Simulation summary

alpha-quartz silica, neutral silicon vacancy, supercell size: 27 atoms by r2SCAN+D4 => net spin moment of the cell 4 μB, largest spin moment on one atom 0.830 μB
(001)-oriented CmAs surface [Fm-3m, cubic], 14.5 Å slab by DFT-LDA => work function 4.13 eV
PbNiNa<sub>2</sub>O<sub>4</sub> [P2/m, monoclinic], fluorine on the oxygen site (next to 3 Na, 2 Ni and 1 Pb), 6.25% F doping by PBEsol+DMFT => largest lasting moment of a d shell in the paramagnet 1.894 μB, largest instantaneous moment of a d shell 1.925 μB
TiWHf<sub>2</sub>O<sub>8</sub> [Pm, monoclinic], nitrogen on the oxygen site (site 6 of 8), 1-in-16 replacement by DFT (PBEsol) => substitution energy 2.29 eV
Nb<sub>3</sub>Ti<sub>3</sub>Ge<sub>4</sub> [C2, monoclinic], antimony on the germanium site (site 2 of 3), 1-in-12 replacement by r2SCAN meta-GGA => density of states within about 0.4 eV of the Fermi level 0.422 states/eV per atom
InAuPd<sub>2</sub> [P4/mmm, tetragonal] by r2SCAN-L => density of states within about 0.4 eV of the Fermi level 0.219 states/eV per atom
(11-20)-oriented AuTa<sub>4</sub>SiC<sub>2</sub> surface [P-6m2, hexagonal], 6.3 Å slab by HSE06 hybrid DFT => work function 3.91 eV
B20 NiSi [P213], Co substituting for Ni, 25% Co by WC => density of states within about 0.4 eV of the Fermi level 0.315 states/eV per atom
ordered ScTa<sub>0.25</sub>Nb<sub>0.75</sub>O<sub>4</sub> [C2, monoclinic] by DFT-LDA => calculated band gap 3.32 eV
Al<sub>4</sub>Cu<sub>2</sub>Ni<sub>3</sub>Pt [P3m1, trigonal] by PET-OMat-S (machine-learned potential) => volume 14.0 Å³ per atom
(100)-oriented AgPt<sub>2</sub>B surface [P2<sub>1</sub>/m, monoclinic], 11.2 Å slab by AM05 (remark: doubtful: it includes the strain energy of another functional's geometry) => surface energy 1.74 J/m²
AlAu<sub>4</sub>Ag<sub>4</sub> [Cm, monoclinic] by HSE06 hybrid DFT => volume 17.3 Å³ per atom
(100)-oriented PdKCsH<sub>4</sub> surface [I-4m2, tetragonal], 9.1 Å slab by DFT (PBEsol) => ionization potential 4.47 eV
TaW2CrN4 [P1], neutral W vacancy (site 2 of 2), 32-atom cell, from the pure elements by r2SCAN meta-GGA (remark: doubtful: it includes the strain energy of another functional's geometry) => formation energy -1.21 eV
(001)-oriented ZrMgSb surface [I4/mmm, tetragonal], 7.4 Å slab by r2SCAN meta-GGA => surface energy 0.58 J/m²
(110)-oriented Ni<sub>3</sub>Fe<sub>2</sub>Mn surface [Amm2, orthorhombic], 4.9 Å slab by r2SCAN meta-GGA => density of states within about 0.2 eV of the Fermi level 0.671 states/eV per atom, spin polarisation near the Fermi level -54.73 %, largest spin moment on one atom 4.038 μB